First-principles data

SiMe3(NHSiMe3) adsorbed on α-cristobalite SiO2(101) with 4.9 single silanols per nm², coverage 0.61 per nm², intact
functional: RPBE-D3//r2SCAN+rVV10
remark: the same calculation in r2SCAN+rVV10 missed its lab check
electronic adsorption energy ΔE_ads, exothermic negative: -0.85 eV

trisilylamine adsorbed on Si(100)-(2×1), with one NH2 and one H on each dimer, and every NH2 on the same side of the row, molecular adsorption, coverage 0.85 nm⁻²
functional: RPBE-D3//r2SCAN+rVV10
remark: not checked against measurements
electronic adsorption energy ΔE_ads, exothermic negative: -0.47 eV